According to LAK on r2SCAN geometries, an In atom (bonded to 6 O at 2.05 to 2.40 Å) in a-InGaZnO (In:Ga:Zn = 3:2:1) (defect-free, quenched sample 4) (remark: such values missed their lab check, which had only other elements; a learned potential made the glass) has a C_Q (e²qQ/h) of ¹¹⁵In of -234 MHz.
At the optB88-vdW on rev-vdW-DF2 geometries level, an ordered monolayer of the phosphonic acid C12H27O3P (R-PO(OH)2 → RPO3H* + H*, R = dodecyl, H* on a surface anion) on bare hexagonal La₂O₃(0001) (3.74 molecules per nm², 2 per cell) (remark: not checked against measurements; protons moved, so the layer isn't quite the equation's product; includes a rearrangement of the surface) shows an energy change per molecule on reaction of the gas with the uncoated surface (negative if energy is released) of -4.94 eV.